Computed values

Task: estimate the r2SCAN result for In4AgTa5 (P4/mmm, #123) (pressure: 16 GPa).
Answer: cell parameter a 2.845 Å, cell length c 21.48 Å, density ρ 14.06 g/cm^3, mean nearest-neighbour distance 2.845 Å, shortest Ag nearest-neighbour distance 2.845 Å and maximum distance from Ag to its first-shell neighbors 2.851 Å

Q: What does r2SCAN give for SnK2SeTe (P2_1/m, #11) (uniaxial strain ε = +2.25% along [010])?
A: The ΔE vs. the undeformed cell is 2.002 meV atom⁻¹ and the tension-positive uniaxial stress is 0.731 GPa.